Computed values

fluorinated monoclinic ZrO2(-111) surface at a F coverage of 18.0 nm⁻², reaction ZrCl3* + F* + SiCl4(g) → ZrCl4* + SiFCl3(g) at a top Zr atom (originally bonded to already come out onto the surface, 6.4 Å from its site, and has 6 F), 1.33 nm² cell of a rebuilt version of the surface / r2SCAN+rVV10 (remark: not checked against measurements; a state may be metastable; the surface has many rebuilt forms, and lower ones may exist; the surface is metastable, as it has a lower form) / reaction energy of the ligand's uptake: -0.04 eV
(111)-oriented bixbyite In2O3 with a clean surface, reaction In* + Htfac(g) → In(tfac)* + H* (on O) (tfac = trifluoroacetylacetonate) at a top In atom (originally bonded to 5 O), simulation cell with a 1.78 nm² cross-section parallel to the surface / HSE06-D3(BJ)//r2SCAN+rVV10 (remark: not checked against measurements; a state may be metastable) / reaction energy of the ligand's uptake: -2.04 eV
α-Al2O3 (0001), clean surface, reaction Al(CF3COO)* + CF3COOH(g) → Al(CF3COO)2* + H* (on O) at a top Al atom (originally bonded to 3 O), simulation cell with a 1.37 nm² cross-section parallel to the surface / RPBE//r2SCAN+rVV10 (remark: not checked against measurements; a state may be metastable) / reaction energy of the ligand's uptake: -2.57 eV
fluorinated β-Ga2O3(010), θ(F) = 11.6 nm⁻², reaction Ga* + F* + CH4(g) → Ga(CH3)* + HF(g) at a top Ga atom (originally bonded to 3 F and 2 O), simulation cell with a 1.37 nm² cross-section parallel to the surface / ωB97M-V//r2SCAN+rVV10 (remark: not checked against measurements; the surface is metastable, as it has a lower form) / reaction energy of the ligand's uptake: 1.00 eV
Ag(111) + adatom, reaction AgI* + PMe3(g) → AgI(PMe3)* at the added Ag atom (originally bonded to 3 Ag), simulation cell with a 1.80 nm² cross-section parallel to the surface / rev-vdW-DF2//r2SCAN+rVV10 (remark: not checked against measurements) / reaction energy of the ligand's uptake: -1.40 eV
fluorinated monoclinic HfO2(-111) surface at a F coverage of 18.3 nm⁻², reaction Hf* + F* + H2(g) → HfH* + HF(g) at a top Hf atom (originally bonded to already come out onto the surface, 6.3 Å from its site, and has 6 F), 1.31 nm² cell of a rebuilt version of the surface / rev-vdW-DF2//r2SCAN+rVV10 (remark: not checked against measurements; the surface has many rebuilt forms, and lower ones may exist; the surface is metastable, as it has a lower form) / reaction energy of the ligand's uptake: 2.33 eV
pristine Cu2O(111) surface, reaction Cu* + Hacac(g) → Cu(acac)* + H* (on O) at a top Cu atom (originally bonded to 1 O), simulation cell with a 1.24 nm² cross-section parallel to the surface / RPBE//r2SCAN+rVV10 (remark: not checked against measurements) / reaction energy of the ligand's uptake: 0.18 eV
pristine NiO(100) surface, reaction Ni* + CH3OH(g) → Ni(OCH3)* + H* (on O) at a top Ni atom (originally bonded to 5 O), simulation cell with a 1.38 nm² cross-section parallel to the surface / rev-vdW-DF2//r2SCAN+rVV10 (remark: not checked against measurements) / reaction energy of the ligand's uptake: 0.14 eV
HfF4(100), reaction Hf* + CH3CN(g) → Hf(CH3CN)* at a top Hf atom (originally bonded to 6 F), 1.52 nm² cell / ωB97M-V//r2SCAN+rVV10 (remark: not checked against measurements) / reaction energy of the ligand's uptake: -1.72 eV
InF3 (01-12) surface, reaction InI* + F* + SiI4(g) → InI2* + SiFI3(g) at a top In atom (originally bonded to 6 F), simulation cell with a 1.17 nm² cross-section parallel to the surface / HSE06-D3(BJ)//r2SCAN+rVV10 (remark: not checked against measurements; a state may be metastable) / reaction energy of the ligand's uptake: -0.58 eV
GaF3(01-12) (6-fold coordinated site), reaction Ga* + F* + CH4(g) → Ga(CH3)* + HF(g) at a top Ga atom (originally bonded to 6 F), simulation cell with a 2.01 nm² cross-section parallel to the surface / r2SCAN+rVV10 (remark: not checked against measurements; a state may be metastable) / reaction energy of the ligand's uptake: 0.88 eV
ZrF4(100) in the β phase, reaction Zr(acac)3* + F* + Sn(acac)2(g) → Zr(acac)4* + SnF(acac)(g) at a top Zr atom (originally bonded to 6 F), simulation cell with a 1.54 nm² cross-section parallel to the surface / RPBE//r2SCAN+rVV10 (remark: not checked against measurements; a state may be metastable; crowded by its periodic images) / reaction energy of the ligand's uptake: 0.78 eV
α-AlF3(01-12) with an added AlF3 monomer, reaction Al(acac)2* + F* + Hacac(g) → Al(acac)3* + HF(g) at the added Al atom (originally bonded to 5 F), simulation cell with a 1.92 nm² cross-section parallel to the surface / rev-vdW-DF2//r2SCAN+rVV10 (remark: not checked against measurements; a state may be metastable; crowded by its periodic images) / reaction energy of the ligand's uptake: 0.05 eV
LaCl3(10-10), reaction La(CO)* + CO(g) → La(CO)2* at a top La atom (originally bonded to 8 Cl), 1.96 nm² cell / ωB97M-V//r2SCAN+rVV10 (remark: not checked against measurements; a state may be metastable) / reaction energy of the ligand's uptake: -0.02 eV
bare MgO(100), reaction Mg(OCH3)* + CH3OH(g) → Mg(OCH3)2* + H* (on O) at a top Mg atom (originally bonded to 5 O), 1.41 nm² cell / HSE06-D3(BJ)//r2SCAN+rVV10 (remark: not checked against measurements; a state may be metastable) / reaction energy of the ligand's uptake: -1.61 eV
MgF2 (110) surface, reaction Mg(NMe2)* + F* + Ga(NMe2)3(g) → Mg(NMe2)2* + GaF(NMe2)2(g) at a top Mg atom (originally bonded to 5 F), simulation cell with a 1.58 nm² cross-section parallel to the surface / ωB97M-V//r2SCAN+rVV10 (remark: not checked against measurements; a state may be metastable) / reaction energy of the ligand's uptake: 2.06 eV
bare anatase TiO2 (101) slab, reaction Ti(acac)3* + Hacac(g) → Ti(acac)4* + H* (on O) at a top Ti atom (originally bonded to 5 O), simulation cell with a 1.55 nm² cross-section parallel to the surface / RPBE//r2SCAN+rVV10 (remark: not checked against measurements; a state may be metastable; crowded by its periodic images) / reaction energy of the ligand's uptake: 1.19 eV
fluorine-passivated wurtzite ZnO(10-10) with 11.9 fluorine atoms per nm², reaction Zn* + F* + SiH4(g) → ZnH* + SiH3F(g) at a top Zn atom (originally bonded to 4 F and 1 O), simulation cell with a 1.34 nm² cross-section parallel to the surface / HSE06-D3(BJ)//r2SCAN+rVV10 (remark: not checked against measurements; a state may be metastable; the surface is metastable, as it has a lower form) / reaction energy of the ligand's uptake: -0.09 eV
PbF2(111) in the β phase, reaction Pb* + F* + CH3OH(g) → Pb(OCH3)* + HF(g) at a top Pb atom (originally bonded to 7 F), simulation cell with a 1.35 nm² cross-section parallel to the surface / RPBE//r2SCAN+rVV10 (remark: not checked against measurements) / reaction energy of the ligand's uptake: 1.90 eV
NiF2 (110) surface, reaction NiCl* + F* + HCl(g) → NiCl2* + HF(g) at a top Ni atom (originally bonded to 5 F), simulation cell with a 1.20 nm² cross-section parallel to the surface / HSE06-D3(BJ)//r2SCAN+rVV10 (remark: not checked against measurements; a state may be metastable) / reaction energy of the ligand's uptake: -0.07 eV
fluorinated monoclinic ZrO2(-111), with 18.0 F per nm², reaction Zr* + F* + Ga(NMe2)3(g) → Zr(NMe2)* + GaF(NMe2)2(g) at a top Zr atom (originally bonded to already come out onto the surface, 6.4 Å from its site, and has 6 F), in a rebuilt form of the surface, 1.33 nm² cell / RPBE//r2SCAN+rVV10 (remark: not checked against measurements; includes a rearrangement of the surface; the surface has many rebuilt forms, and lower ones may exist; the surface is metastable, as it has a lower form) / reaction energy of the ligand's uptake: 0.81 eV
ZnF2(110), reaction Zn(CH3)* + F* + Al(CH3)3(g) → Zn(CH3)2* + AlF(CH3)2(g) at a top Zn atom (originally bonded to 5 F), 1.65 nm² cell / ωB97M-V//r2SCAN+rVV10 (remark: not checked against measurements; a state may be metastable) / reaction energy of the ligand's uptake: 0.70 eV
Cu(111) + adatom, reaction Cu* + Hacac(g) → Cu(acac)* + 0.5 H2(g) at the added Cu atom (originally bonded to 3 Cu), simulation cell with a 1.37 nm² cross-section parallel to the surface / RPBE//r2SCAN+rVV10 (remark: not checked against measurements) / reaction energy of the ligand's uptake: 0.03 eV
SnF4 (001) surface, reaction Sn(hfac)2* + F* + Hhfac(g) → Sn(hfac)3* + HF(g) at a top Sn atom (originally bonded to 6 F), simulation cell with a 1.65 nm² cross-section parallel to the surface / RPBE//r2SCAN+rVV10 (remark: not checked against measurements; a state may be metastable; crowded by its periodic images) / reaction energy of the ligand's uptake: 1.21 eV